Computed values

WBSe₃ in R3m, #160 (temperature: 300) was studied in Boltzmann equation in r2SCAN+rVV10, where its mean phonon thermal conductivity κ_ph at 300 K calculated using r2SCAN with van der Waals corrections equals 52.4 W/m-K, its ⟨Γ/ω⟩ (phonon BTE, r2SCAN, 300 K) equals 0.19 % and its r2SCAN BTE coherent share of κ_lat at 300 K equals 0.21 %.
Ag₂HgSiTe₄ in Pc, #7 (temperature: 600, bands: hse06, carriers: electrons, doping: 19) was studied in AMSET without the carriers' screening of phonons (r2SCAN's bands fitted to HSE06's, with spin-orbit coupling), where its μ_n at 600 K from AMSET equals 265 cm2/V·s, its AMSET electron mobility along the second-best axis at 600 K equals 251 cm2/V·s, its relative contribution of polar optical phonons to electron scattering in the pure crystal at 600 K equals 95 %, its electron POP scattering rate at 600 K (undoped crystal) equals 52.3 per ps, its electron mobility at n = 10¹⁹ cm⁻³ and 600 K (AMSET) equals 175 cm2/V·s and its σ (AMSET, n_e = 10¹⁹ cm⁻³, T = 600 K) equals 280 S/cm.
Lu₂Y₂C₃ in I2₁3, #199 (temperature: 600, bands: hse06, carriers: holes, doping: 19) was studied in AMSET without the carriers' screening of phonons (r2SCAN's bands fitted to HSE06's, with spin-orbit coupling), where its p-type carrier mobility at 600 K computed with AMSET equals 58 cm2/V·s, its second-best-axis μ_p at 600 K computed with AMSET equals 58 cm2/V·s, its POP share of the total hole scattering rate at 600 K (pure crystal) equals 96 %, its hole POP scattering rate at 600 K (undoped crystal) equals 92.7 per ps, its AMSET carrier mobility at a p-type doping level of 10¹⁹ cm⁻³ and T = 600 K equals 55 cm2/V·s and its p-type conductivity at p = 10¹⁹ cm⁻³ and 600 K (AMSET) equals 89 S/cm.
NbO(PO₄) in Cc, #9 was studied in r²SCAN (remark: without LO-TO splitting), where its highest optical phonon frequency at Γ equals 1157 1/cm.
Within r²SCAN, NiV₂N₃ in P6₃/mcm, #193 is found to have a volume per atom of 9 Å³/atom.
TlPbAl₃SiO₈ in Pc, #7 (temperature: 300) was studied in HSE, where its phonon thermal conductivity κ_ph at 300 K in the best heat-conducting direction, calculated with HSE06 equals 1.48 W/m-K, its κ_L,avg (300 K, isotopically pure, BTE, HSE06) equals 1.38 W/m-K, its relative weight of the four-phonon channel in the scattering of phonons that carry heat, from HSE06-based Boltzmann transport at 300 K equals 23.4 %, its κ-weighted median phonon MFP (HSE06, BTE, 300 K) equals 1.3 nm, its κ_lat (a axis, 300 K, HSE06 BTE) equals 1.40 W/m-K and its bb component of the lattice thermal conductivity tensor at 300 K (BTE with HSE06 force constants) equals 1.48 W/m-K.
Within HSE, AlSiTe in R3̄m, #166 is found to have a calculated minimum direct band gap of 1.88 eV.
CsNa₂As₄ in P4/mmm, #123 was studied in r²SCAN, where its formation energy from the elements equals -0.3 eV per atom.
Within r²SCAN, Sr₃LaTi₄N₈ in Pmm2, #25 is found to have a bulk modulus of 138 GPa.
Within GGA-PBEsol, the (101) LiRhCuSb surface in P4/nmm, #129 is found to have a surface formation energy of 1.0 J/m².
Within r²SCAN, GaVO₄ in I4̄, #82 is found to have a crystallographic density D_x of 2.64 g/cm³, an energy relative to the most stable decomposition products of 40 meV/atom and an E_coh per atom of 5.41 eV per atom.
Within r²SCAN, Ti₇Fe₁₇Si₈ in Fm3̄m, #225 is found to have a total magnetic moment per atom of 0.1 μ_B/atom.
NaLaZr₂N₄ in R3̄m, #166 was studied in HSE, where its total magnetic moment per atom equals 0.0 μ_B/atom.
Within r2SCAN, at 300 K with vibrations, Dy₈CP₆ in Fm3̄m, #225 is found to have a V(300 K) from r2SCAN with phonon contributions of 23.59 Å³/atom.
Within r²SCAN, LaTiN₂ in Pnma, #62 is found to have a crystallographic density D_x of 6.53 g/cm³, an energy relative to the most stable decomposition products of 51 meV/atom, an E_coh per atom of 6.23 eV per atom and a D(E_F) of 0.41 per eV per atom.
the (11̄0) Mg₂Zr₇O₁₆ surface in P1̄, #2 was studied in r²SCAN, where its surface formation energy equals 0.9 J/m².